Calculated properties

transition-state theory on r²SCAN+rVV10 (no better than guessing on published processes) run on Cu(111) (bare) versus SiOCH, represented by methylated amorphous SiO₂ with 2.8 Si–CH₃ and 1.4 OH per nm², initial uptake of RuO4 after the inhibitor aniline (100 Pa; a full layer wherever it stays), gas-phase precursor at a pressure of 10 Pa (remark: this method missed its lab check on sticking probabilities; first steps on ideal surfaces, not a film's selectivity; one patch of a glass that a learned potential made; the slab may have a lower form; this approach missed its lab check on selectivity; uptake on Cu(111) may be too low; uptake on SiOCH is rough) finished: lg of the substrate-to-substrate uptake rate ratio, Cu(111) divided by SiOCH, T = 150 °C = 7.7, lg of the substrate-to-substrate uptake rate ratio, Cu(111) divided by SiOCH, T = 250 °C = 6.2, lg of the substrate-to-substrate uptake rate ratio, Cu(111) divided by SiOCH, T = 350 °C = 10.2